Calculated properties

At the LDA level, Cd4HgTe5 (Cm) (remark: doubtful: it includes the strain energy of another functional's geometry) shows a heat of formation of -0.29 eV per atom. According to PET-OMat-S (machine-learned potential), hexagonal ordered Ta<sub>0.2</sub>Nb<sub>0.8</sub>N (P-6m2) has a heat of formation of -1.16 eV per atom. According to PBE+D3(BJ), hexagonal NbMoW<sub>2</sub>S<sub>8</sub> (P-6m2) has a heat of formation of -1.01 eV per atom. At the LDA level, Sr2HfTiO6 (I4/m) shows a heat of formation of -3.70 eV per atom.